Calculated properties

We ran DFT (PBEsol) on TaMoS3Se [Cm] and found that its calculated energy band gap is 0.00 eV.

We ran r2SCAN meta-GGA on the ScHf2NiCu2Al3(010) surface [Amm2] (16.7 Å thick) and found that its work function φ is 3.56 eV.

We ran r2SCAN meta-GGA on the Hf4AlC2Se(11-20) surface [P-6m2] (5.0 Å thick) and found that its work function φ is 3.64 eV.

When the Sr2In3Bi2(110) surface [C2/m] (9.5 Å thick) is calculated with optB88-vdW, the electronic density of states near the Fermi level (within about 0.2 eV) is 0.438 states/eV per atom.

When substitutional Al on the Si site (site 2 of 3) in β′-Mg9Si5 (1-in-10 replacement) is calculated with PBEsol+D3 (remark: doubtful: it includes the strain energy of another functional's geometry), the substitution energy E_sub is 0.73 eV.

We ran r2SCAN meta-GGA on trigonal BaSi2 [P-3m1] and found that its electronic density of states near the Fermi level (within about 0.4 eV) is 0.282 states/eV per atom.

We ran DFT (PBEsol) on a (100) film of HfTiV2O8 (around 10 Å in thickness, indices relative to the ordered structure's axes, outermost O exchanged for S) and found that its magnetic moment per atom is 0.21 μB/atom.

We ran MS-PBEl on the (110) surface of CsCl-type NpAs [Pm-3m] (14.6 Å film) and found that its work function φ is 3.64 eV.

When substitutional Sc on the Ta site in Ta2VRh [P4_2/mmc] (1-in-16 replacement) is calculated with r2SCAN meta-GGA, the lattice parameter a is 5.074 Å, the c-axis lattice parameter is 4.956 Å, the mean dopant-site bond length (CN = 14) is 2.938 Å and the change in cell volume per atom is 0.242 %.

We ran r2SCAN meta-GGA on TiPd3 [I4/mmm] and found that its lattice parameter a is 3.902 Å and its c-axis lattice parameter is 7.797 Å.

We ran TASK on Al2S2Se [C2/m] and found that its calculated energy band gap is 3.37 eV.

When a neutral interstitial He atom in LaBSiO5 [P3_1] (24-atom host supercell) is calculated with HSE06 hybrid DFT (remark: doubtful: the cells may differ in a second way, such as a distortion that only some of them made, so their differences needn't come from the stated change), the calculated widest gap in the density of states around EF is 7.432 eV and the calculated energy of the lowest unoccupied state relative to the highest occupied state is 7.432 eV.